Calculated properties

At the DFT (LDA) level, U2Co3Si (#194) (ε_biax = +2.4% in the (0001) plane) shows a D(E) averaged from about 0.4 eV below to about 0.4 eV above EF of 1.694 states/eV per atom and a largest atomic spin magnetic moment of 0.001 μB.
At the DFT-PBEsol level, Ni6Al5Si (#65) shows a D(E) averaged from about 0.4 eV below to about 0.4 eV above EF of 0.389 states/eV per atom, a VRH shear modulus G of 75.81 GPa, a modulus of elasticity (Hill average) of 199.2 GPa, a ν (Hill average) of 0.314, a speed of sound (longitudinal, polycrystalline) of 6.728 km s⁻¹ and a transverse wave speed cT in a polycrystalline solid of 3.506 km s⁻¹.
At the HSE12s level, MnRu2Ga (R-3m) (+0.75% biaxial strain in the (10-10) plane) shows a D(E) averaged from about 0.4 eV below to about 0.4 eV above EF of 0.468 states/eV per atom and a largest atomic spin magnetic moment of 4.091 μB.
At the hybrid DFT (HSE06) level, MgAgZn2Se4 (#40) shows a D(E) averaged from about 0.4 eV below to about 0.4 eV above EF of 0.333 states/eV per atom.
According to DFT (r2SCAN), Sr2PtAuGa12 (#139) has a D(E) averaged from about 0.4 eV below to about 0.4 eV above EF of 0.264 states/eV per atom.
At the hybrid DFT (HSE06) level, ThCr2Si2-type ScCo2Si2 shows a D(E) averaged from about 0.4 eV below to about 0.4 eV above EF of 0.261 states/eV per atom.
According to WC, Ca5Au2 (C2/c) (-3.6% uniaxial strain along [010]) has a D(E) averaged from about 0.4 eV below to about 0.4 eV above EF of 0.813 states/eV per atom.
According to DFT (r2SCAN), Cr3Mo3Si2 (#148) (+1% [1-100] uniaxial strain) has a D(E) averaged from about 0.4 eV below to about 0.4 eV above EF of 0.596 states/eV per atom, a strain-induced change in total energy of 1.355 meV/atom and a uniaxial stress (tension positive) of 3.384 GPa.
At the OFR2 level, TaWS2Te2 (#156) (ε_biax = -1.2% in the (0001) plane) (remark: doubtful: the average over energy may be far from the value at the Fermi level itself, and can even change the other way) shows a D(E) averaged from about 0.4 eV below to about 0.4 eV above EF of 0.502 states/eV per atom.
At the OFR2 level, ZrMo2Si3C6 (#156) shows a D(E) averaged from about 0.4 eV below to about 0.4 eV above EF of 0.323 states/eV per atom.
At the optB88-vdW level, Hf2ZrNbS8 (P3m1) (+1.6% uniaxial strain along [1-100]) shows a D(E) averaged from about 0.4 eV below to about 0.4 eV above EF of 0.240 states/eV per atom.
At the OFR2 level, NbTe2 (#187) shows a D(E) averaged from about 0.4 eV below to about 0.4 eV above EF of 0.779 states/eV per atom.
At the TM level, MgFePdPt (#51) (Pmma ordering, 75% unlike pairs) shows a D(E) averaged from about 0.4 eV below to about 0.4 eV above EF of 0.587 states/eV per atom, a spin polarization near the Fermi level of -56.85 % and a largest atomic spin magnetic moment of 3.139 μB.
At the vdW-DF-cx level, Fe7Si2O12 (#15) shows a D(E) averaged from about 0.4 eV below to about 0.4 eV above EF of 0.711 states/eV per atom, a spin polarization near the Fermi level of -35.26 % and a largest atomic spin magnetic moment of 3.561 μB.
According to TM, W3MoCu2Al10 (#123) (ε_biax = -1% in the (001) plane) (remark: doubtful: the average over energy may be far from the value at the Fermi level itself, and can even change the other way) has a D(E) averaged from about 0.4 eV below to about 0.4 eV above EF of 0.155 states/eV per atom.
At the hybrid DFT (HSE06) level, Nb2AlW12 (#87) (shear strain of +1.5% between the [110] and [001] directions) shows a D(E) averaged from about 0.4 eV below to about 0.4 eV above EF of 0.477 states/eV per atom, a strain-induced change in total energy of 1.146 meV/atom and a shear component of the stress tensor of 1.586 GPa.
At the HSEsol level, C14H12N2Se4 (#2) shows a D(E) averaged from about 0.4 eV below to about 0.4 eV above EF of 0.064 states/eV per atom.
At the DFT (r2SCAN) level, Mn5B2Sn (I4/mcm) shows a D(E) averaged from about 0.4 eV below to about 0.4 eV above EF of 0.543 states/eV per atom, a spin polarization near the Fermi level of 16.06 % and a largest atomic spin magnetic moment of 2.749 μB.
According to DFT-PBEsol, TiHf2NbO8 (#8) (+1.2% [001] uniaxial strain) (remark: doubtful: the average over energy may be far from the value at the Fermi level itself, and can even change the other way) has a D(E) averaged from about 0.4 eV below to about 0.4 eV above EF of 0.571 states/eV per atom.
According to DFT-PBEsol, Mn6C2O (#65) has a D(E) averaged from about 0.4 eV below to about 0.4 eV above EF of 0.928 states/eV per atom, a spin polarization near the Fermi level of 3.44 %, a largest atomic spin magnetic moment of 2.274 μB and a ΔE relative to the P42/mnm configuration of -3.123 meV/atom.
At the vdW-DF-cx level, NbMo3Se6Te2 (P3m1) (at 4 GPa) shows a D(E) averaged from about 0.4 eV below to about 0.4 eV above EF of 0.289 states/eV per atom.
At the LDA (VWN) level, NbVS2Se2 (P-3m1) (spins ferromagnetic) shows a D(E) averaged from about 0.4 eV below to about 0.4 eV above EF of 0.627 states/eV per atom, a spin polarization near the Fermi level of 5.34 % and a largest atomic spin magnetic moment of 0.555 μB.
At the hybrid DFT (HSE06) level, La8P2Te4SeS (#12) shows a D(E) averaged from about 0.4 eV below to about 0.4 eV above EF of 0.343 states/eV per atom.
According to DFT (r2SCAN), Ni13Co2 (#12) has a D(E) averaged from about 0.4 eV below to about 0.4 eV above EF of 1.078 states/eV per atom, a spin polarization near the Fermi level of -74.00 % and a largest atomic spin magnetic moment of 2.040 μB.